Q: What does r2SCAN+rVV10 shifted to the HSE06 gap give for BiKPo2 (space group R-3m, rhombohedral)?
A: The long-wavelength refractive index is 3.83, the ion-clamped dielectric constant is 14.7, the refractive index at 589 nm is 4.71, the birefringence in the long-wavelength limit is 0.667, the Δn at 589 nm is 0.322 and the energy at which direct absorption first reaches 1 per micrometre is 1.05 eV.

Task: estimate the r2SCAN+rVV10 shifted to the HSE06 gap result for Ba4ClIN2 (space group R-3m, rhombohedral).
Answer: long-wavelength refractive index 2.24, ion-clamped dielectric constant 5.01, refractive index at 589 nm 2.43, birefringence in the long-wavelength limit 0.002, Δn at 589 nm 0.016 and energy at which direct absorption first reaches 1 per micrometre 2.37 eV

Task: estimate the r2SCAN shifted to the HSE06 gap result for BaIn2O4 (space group P21/c).
Answer: long-wavelength refractive index 2.01, ion-clamped dielectric constant 4.04, refractive index at 589 nm 2.07, birefringence in the long-wavelength limit 0.014, Δn at 589 nm 0.016 and energy at which direct absorption first reaches 1 per micrometre 3.16 eV

Task: estimate the r2SCAN+rVV10 shifted to the HSE06 gap result for F2OZr (space group Pca2_1, orthorhombic).
Answer: long-wavelength refractive index 1.79, ion-clamped dielectric constant 3.21, refractive index at 589 nm 1.81, birefringence in the long-wavelength limit 0.021, Δn at 589 nm 0.022 and Abbe number 50